Calculated properties

bare, unpassivated (100) TiN, surface Ti atom (bonded to 5 N, and to N of the adsorbate; 0.1 Å below the adsorbate-free surface's top heavy atom; one of 2 alike) beside intact adsorbed SiMe2(NMe2)2, adsorbate coverage of 0.86 per nm² by r²SCAN ΔSCF on r²SCAN+rVV10 geometries (remark: its lab check passed, but had no case like this) → initial-state part of the Ti 2p3/2 shift (relative to the substrate's own line) 0.26 eV
hydroxyl-covered anatase TiO2(001) with a terminal OH density of 4.7 × 10¹⁴ cm⁻², Ti atom (in Cl2HOTi; bonded to O and 2 Cl, and to 2 O of the surface) of the adsorbed product of the step O-TiCl3* + H2O → O-TiCl2(OH)* + HCl (earlier: TiCl4 binds at O-H and loses Cl as HCl), adsorbate coverage of 0.78 per nm² by r²SCAN ΔSCF on r²SCAN+rVV10 geometries (remark: not checked against measurements; the real surface's full reconstruction is left out; the product may have lower forms; less sure for a transition metal in a compound) → initial-state part of the Ti 2p3/2 shift (relative to Ti bonded to 4 Cl in gaseous TiCl4) -0.33 eV